Computed values

* Co diffusion along the coincidence interface of Ru(0001) with β-Si3N4(0001), domain-matched at 25:3 surface unit cells, 30° twist, Si3N4 carrying strains of 2.6% and 2.6%: RPBE (remark: the same calculation in r2SCAN missed its lab check; an idealized interface) energy of the substitutional Co above the most stable state of Co there 0.00 eV, energy of the pair of substitutional Co and a vacancy on Ru sites above the most stable state of Co there 1.07 eV, energy of the Co interstitial or interstitialcy above the most stable state of Co there 1.38 eV